First-principles data

1. Ti3MoN2 in #74: PBEsol enthalpy of formation -1.22 eV/atom
2. MgHgZnTe3 in #25: optB88-vdW (remark: doubtful: it includes the strain energy of another functional's geometry) enthalpy of formation -0.47 eV/atom
3. Ac4N2O3 in #12: MACE-MPA-0 (machine-learned potential) enthalpy of formation -2.34 eV/atom
4. AgMg2GaO4 in #121: SevenNet-0 (machine-learned potential) enthalpy of formation -1.92 eV/atom
5. ordered Sn0.125Ge0.625Si0.25 in #82: rev-vdW-DF2 enthalpy of formation 0.05 eV/atom
6. BaBiO2I in #107: MACE-MPA-0 (machine-learned potential) enthalpy of formation -1.88 eV/atom
7. HfNb3N4 in #25: HSE06 (remark: doubtful: it includes the strain energy of another functional's geometry) enthalpy of formation -1.35 eV/atom
8. Na2SrGeCl6 in #146: BLYP (remark: doubtful: it includes the strain energy of another functional's geometry) enthalpy of formation -1.78 eV/atom
9. TaNi2Cu in #47: OFR2 enthalpy of formation -0.13 eV/atom
10. B2AlP2As in #119: r²SCAN enthalpy of formation -0.26 eV/atom
11. W2Al in #164: RPA@r²SCAN enthalpy of formation 0.01 eV/atom
12. AgIn4AlSe8 in P-42m: PBEsol enthalpy of formation -0.51 eV/atom
13. CuIn in P6/mmm: SOGGA enthalpy of formation -0.02 eV/atom
14. IrRu3 in #194: LDA (remark: doubtful: it includes the strain energy of another functional's geometry) enthalpy of formation -0.04 eV/atom
15. Ni4NbV3 in #139: r²SCAN+rVV10 enthalpy of formation -0.14 eV/atom
16. PtAg3 in #123: SCAN+rVV10 enthalpy of formation 0.01 eV/atom